Q: What does DFT-LDA give for trigonal NiAuPb₂ (space group P3̄m1, trigonal) ((101̄0) in-plane biaxial strain of -3.6%, no out-of-plane cell relaxation)?
A: The N(E) within ~0.2 eV of EF is 0.496 states/eV per atom, the average electron speed at the Fermi level is 7.584 10⁵ m/s, the strain energy per atom is 42.99 meV per atom and the mean biaxial stress (tension positive) is -9.919 GPa.

Task: estimate the r²SCAN+rVV10 result for rhombohedral In₃Al₂P₄Sb (space group R3m, rhombohedral) ((0001) in-plane biaxial strain of +4.5%, no out-of-plane cell relaxation).
Answer: N(E) within ~0.2 eV of EF 0.022 states/eV per atom, strain energy per atom 47.07 meV per atom and mean biaxial stress (tension positive) 6.068 GPa